HSE03 predicts that a (010)-oriented InAlTe3 surface (space group P2_1/c) (t_film = 12.2 Å) has a conduction band minimum below the vacuum level of 4.52 eV. DFT (PBEsol) predicts that a Zr-for-Sr substitution (Zr_Sr) in SrHgSn (space group Cmc2_1) (1-in-8 replacement) has a density of states within about 0.4 eV of the Fermi energy of 0.388 states/eV per atom.